Calculated properties

1. greenockite (cadmium monosulfide), temperature: 300: r2SCAN+rVV10 r2SCAN BTE lattice thermal conductivity along c at 300 K 10.77 W m⁻¹ K⁻¹; vs observed: thermal conductivity = 0.2 W/(cm K) (wurtzite, along c)